DFT results

HSE06+D3 predicts that LiH2I in Pmmn, No. 59 has a calculated E_g^dir of 5.647 eV.

HSE06 gives Cs2AuI in R-3m, No. 166 a calculated E_g^dir of 3.672 eV.

HISS gives Cs3LuBrCl5 in P1, No. 1 a calculated E_g^dir of 6.583 eV.

LDA+U+SOC gives stannite CuMn2InSe4 a calculated E_g^dir of 0.934 eV.